Calculated properties

With r²SCAN+rVV10, we obtain for AlCl3 adsorbed on the bare a-HfO2 surface (a = amorphous) (undissociated, 0.84 molecules/nm²) (remark: one small patch, and a learned potential made the glass) a shortest bond from adsorbate Cl to surface Hf of 2.65 Å, a shortest bond from adsorbate Al to surface O of 1.73 Å and a largest change in Al-Cl bond length on adsorption of 0.195 Å.